Calculations on Sn at the coherent interface of Ir(111) with Ru(0001) (one solute atom per 0.77 nm², matched at 1:1 surface cells, rotated by 0°, Ru strained by 0.5% and 0.5%) with PBEsol (remark: not checked against measurements; an idealized interface, with no sites tried inside the Ru) yield a solute segregation energy to the lowest-energy site from a substitutional site in bulk Ir (negative if bound) of -0.05 eV. With HSE06, we obtain for a missing oxygen atom with 2 added hydrogen atoms near the Si(001)/Si$_4$O$_5$N$_2$ interface (depth in a-Si$_4$O$_5$N$_2$ = 4.7 Å, relative to interface 1) (remark: one site in one model; the passivant doesn't stay bonded at the defect) a net spin polarization N↑ − N↓ in charge state +1 of 1 Bohr magnetons and a largest Hirshfeld atomic magnetic moment, on Si, in charge state +1 of 0.37 Bohr magnetons. Calculations on the point defect Mn$_\text{Ti}$ in rhombohedral barium titanium oxide in R3m with r²SCAN with HSE06 band edges (remark: less sure for a partly filled d or f shell; a charge may not be stable; the host's gap is unsure; this method missed its lab check) yield a transition level ε(+2/+1) measured from the VBM of 0.71 eV, a transition level ε(+2/+1) measured down from the CBM of 3.25 eV, a transition level ε(+1/0) measured from the VBM of 0.83 eV, a transition level ε(+1/0) measured down from the CBM of 3.13 eV, a transition level ε(0/-1) measured from the VBM of 2.28 eV and a transition level ε(0/-1) measured down from the CBM of 1.68 eV. With RPBE//rev-vdW-DF2, we obtain for the reaction Si2Cl6* → 2 SiCl3* on Co/Si-terminated CoSi(100) precovered with 1.9 (EtCp) per nm² (lateral cell area: 1.56 nm²) (remark: the barrier may be far too high, as the top wasn't joined to the reactant; no saddle, as the path falls straight to the products) a highest energy on the proposed pathway, relative to the vapour-phase reactant of 2.23 eV. With DLPNO-CCSD(T)/CBS//B3LYP-D4 plus ωB97M-V/SMD solvation, we obtain for the aqueous cleavage of the Si-O bond of SiH(SiH3)2-OH (a cluster model of silicon) by OH⁻ (associative pathway, 3 additional explicit waters, etchant concentration 1 mol/L) (remark: this method missed its lab check) a Δ‡G at 25 °C (greatest increase from the reactants or any preceding local minimum) of 57.0 kJ mol⁻¹ and a log10 of the reaction rate per bond in 1/s from the Eyring equation at 25 °C with 1 M etchant of 2.8. Calculations on the protonolysis reaction MoOCl$_3$(g) + HCOOH(g) → MoO(HCOO)Cl$_2$(g) + HCl(g) with r²SCAN-D4//ωB97X-D3(BJ) (remark: the same calculation in ωB97M-V missed its lab check on activation energies) yield an activation enthalpy ΔH‡ at 298 K for the doublet pathway from isolated reactants of -15.7 kJ mol⁻¹. Calculations on Al on Ga's site next to a vacancy of Ga in InGaZnO4 in P2/m (with its cations ordered, net spin 1 μB at charge 0 and 0 μB at charge -1) with HISS (remark: one charge is never the lowest (negative U); from an extrapolated curve; such barriers missed their lab check, and real ones can be far lower) yield a height of the crossing point above the initial-state minimum in the configuration coordinate diagram, hole capture at q = -1 of 0.14 eV. With HSE06, we obtain for Sc on Hf's site next to a vacancy of O in monoclinic HfO2 in P21/c (on the O site with 3 Hf neighbours at a mean 2.08 Å, net spin 0 μB at charge +1 and 1 μB at charge 0, in a metastable form at charge 0) (remark: such energies were too low in their lab check) a vertical emission energy for recombination of a conduction band electron with the defect in charge state +1 of 0.37 eV and a vertical optical ionization energy, electron to the conduction band, initial charge state 0 of 2.91 eV. With HSE06 on r²SCAN geometries, we obtain for an O atom (bonded to 1 Ga and 2 Zn; 3.37 Å from the defect) at interstitial H (charge +1; as a hydroxyl; nearest metals Ga at 2.3 Å, Ga at 2.4 Å, Ga at 2.6 Å, Zn at 2.6 Å and Zn at 3.0 Å) in a-GaZnO (Ga:Zn = 2:1) (remark: such values missed their lab check; a learned potential made the glass) an electric quadrupole coupling constant C_Q of the O-17 nucleus of 4.56 MHz. With r²SCAN on HSE06 geometries, we obtain for the point defect Y$_\text{Si}$ in zinc blende Si$_{0.5}$Ge$_{0.5}$ (an ordered alloy, charge 0, spin 1/2, about Cs symmetry, nucleus: Si with 4 Ge at 2.39 to 2.40 Å, 5.5 Å from the atom with the most spin, mean of 3 alike) (remark: sensitive to the k-mesh) a site spin magnetisation (Voronoi-cell integration) of 0.029 electrons. Calculations on the formation of CHC* and adsorbed atomic carbon from CCHC* on rhodium (111) precovered with C at an areal density of 4.0 at./nm² (lateral cell area: 1.01 nm²) with harmonic transition-state theory on RPBE//rev-vdW-DF2 (remark: the layer rearranges into a higher form than its reference, and a lower one may exist) yield a log10 k$_{fwd}$ (s⁻¹) at 200 °C of -1.5, a log10 k$_{fwd}$ (s⁻¹) at 300 °C of 1.2, a log10 k$_{fwd}$ (s⁻¹) at 400 °C of 3.1 and a log10 of the reverse reaction rate per site in s⁻¹ at unit coverages and 300 °C of 5.7. With RPBE + harmonic transition-state theory on rescaled r²SCAN geometries and vibrations, we obtain for sulfur hopping between interstitial positions in hexagonal tantalum mononitride (TaN) in P$\bar{6}$2m (parallel to [001], the direction of highest diffusivity, at equilibrium S replaces one N and pushes it off its site) (remark: not checked against measurements; the small cell strains the interstitial, raising its energy; the small cell strains the saddle, raising its energy; one saddle of the network is mostly a move of host atoms, with an assumed prefactor; a lower path may have been missed; most of the impurity would be trapped at vacancies, so a measured diffusivity would be lower) a log10 of the diffusion coefficient in m²/s at 100 °C of -64.2, a log10 of the diffusion coefficient in m²/s at 400 °C of -38.9, a log10 of the diffusion coefficient in m²/s at 800 °C of -27.1, an activation energy for diffusion from the Arrhenius slope at 400 °C of 4.22 eV and a log₁₀[D₀/(m² s⁻¹)] at 400 °C of -7.3.